Simulation summary

MACE-MPA-0 (machine-learned potential) predicts that RhAsP (P21/c) has a volume per atom of 16.5 A^3/atom.

r2SCAN+SOC gives the (100) surface plane of TaP (I4_1md) (5.0 Å film) (remark: doubtful: it includes the strain energy of another functional's geometry) a surface energy of 2.95 J/m².